r²SCAN gives theta-CuAl2 (remark: not checked against measurements) a resistivity–mean free path product for transport along a, constant-λ approximation of 8.41 ×10⁻¹⁶ Ω m², a (ρ₀λ)_c, constant mean free path of 6.84 ×10⁻¹⁶ Ω m² and a directionally averaged resistivity–mean free path product, constant-λ approximation of 7.81 ×10⁻¹⁶ Ω m².
ωB97M-V/SMD//B3LYP-D4 gives the second transition state for hydrolysis of the Si–Ge bond in the SiGe cluster model Si(GeH3)F2-GeH3 in water (3 further explicit waters, in pure water, associative path; at this point: Si-Ge breaks) a WBI of the Si–Ge bond to the leaving group of 0.21, an intrinsic atomic orbital partial charge on the central silicon atom of 1.58 e and a charge of the departing Ge atom in the intrinsic atomic orbital basis of -0.34 e.
HSE predicts that Re on In's site in bixbyite In2O3 (space group Ia-3) (in its lowest form at each charge) (remark: the supercell may bias an open shell's anisotropy; not checked against measurements) has a min eig(Pij), elastic dipole tensor, q = +2, EF − E_VBM = 0 (positive for expansion) of -3.6 eV, a second-largest principal value of the elastic dipole tensor Pij at q = +2 with the Fermi level at the valence band edge (positive sign for expansion) of -3.2 eV and a highest principal component of the elastic dipole tensor, P_max (charge state +2, Fermi level at the valence band maximum, positive for expansion of the host) of -2.9 eV.
optB88-vdW//rev-vdW-DF2 predicts that AlI on the Al/Sc-terminated (111) surface of Al3Sc (remark: the same calculation in rev-vdW-DF2 missed its lab check) has an energy of adsorption (negative = exothermic) of -2.07 eV and a ΔEf (vs. Al(s), HI(g), H2(g)) of -1.75 eV.
rev-vdW-DF2//r2SCAN+rVV10 gives a neutral P atom on N's site in H-covered AlN(0001)-2×2 with N adatoms (A_cell = 1.00 nm²) (remark: r2SCAN+rVV10 missed its lab check) a segregation energy from the sixth atomic layer to an adatom's place (negative if favourable) of -3.43 eV, a segregation energy from the sixth atomic layer to the second atomic layer (negative if favourable) of -3.71 eV and a segregation energy from the sixth atomic layer to the fourth atomic layer (negative if favourable) of -0.31 eV.
HSE06 on r2SCAN geometries predicts that an In atom (neighbours O at 2.07, 2.10, 2.13, 2.16 and 2.32 Å; nearest metal Zn at 2.97 Å; 4.09 Å from the defect) at an O vacancy holding two H (charge +1; as one H on metal and a hydroxyl; the missing O was bonded to 1 In, 1 Ga and 1 Zn; nearest metals Ga at 1.7 Å, Zn at 2.0 Å, Zn at 2.9 Å, In at 3.0 Å and In at 3.6 Å) in a-InGaZnO4 at a low density of 5.24 g/cm³ (remark: a learned potential made the glass) has a s-channel spin population in the atom's projector augmented-wave sphere of 0.009 electrons, a p-electron spin moment of the atom within its PAW sphere of 0.003 electrons and a d-projected spin population within the atomic PAW sphere of 0.000 electrons.
r2SCAN+rVV10 predicts that wurtzite AlN with 4.17% Y on the cation sublattice (cell and ions relaxed to zero stress, single Al46Y2N48 SQS cell) (remark: this method missed its lab check) has a thickness coupling coefficient kt² of 7.7 %.
transition-state theory on ωB97M-V//r2SCAN+rVV10 gives the reaction N-H* + RuCpEt(CO)2 → N-RuEt(CO)2* + CpH (RuCpEt(CO)2 = dicarbonyl(cyclopentadienyl)(ethyl)ruthenium) at a full inhibitor layer of acetic acid (bound by AcOH + NH2* → C2H3O2* + NH3; 4.3 per nm²), less one molecule per cell, on amorphous Si3N4 with 4.3 NH2 and 4.3 NH per 100 Å² of surface (lateral cell area 1.16 nm², under 10 Pa of gas) (remark: not checked against measurements; its edge-sharing tetrahedra may be unusually reactive; one patch of a glass that a learned potential made; the slab has a lower form; with estimated vibrations) a log10 of the surface reaction rate constant relative to the adsorbed state, k in s⁻¹, T = 250 °C of -13.4.